{"compound": "La2InSi2", "space_group": "Immm", "method": "PET-OMAD-S (machine-learned potential)", "shear modulus (Hill average) [GPa]": 34.64, "Young's modulus (Hill average) [GPa]": 89.04, "Poisson's ratio (Hill average)": 0.285, "longitudinal speed of sound in a polycrystal [km/s]": 4.312, "transverse speed of sound in a polycrystal [km/s]": 2.364, "elastic Debye temperature [K]": 271.9}
{"compound": "SrRh3Ga2", "space_group": "P6/mmm", "method": "DFT-HSE06", "volume [Å³/atom]": 17.7}